Computed values

Task: estimate the r²SCAN-L result for Ta2NbMo3 (P4/mmm).
Answer: mean atomic volume 16.8 Å3/atom